With PBEsol, we obtain for Ge segregated at the Σ9 (221)[1-10] symmetric tilt grain boundary in fcc Cu (one solute per 0.77 nm² of boundary area) (remark: only its sign in r2SCAN was checked against measurements) an effect of solute on work of separation, per solute atom, Rice-Wang (positive = cohesion-enhancing, negative = embrittling), ground-state solute site on either fracture surface of -0.60 eV.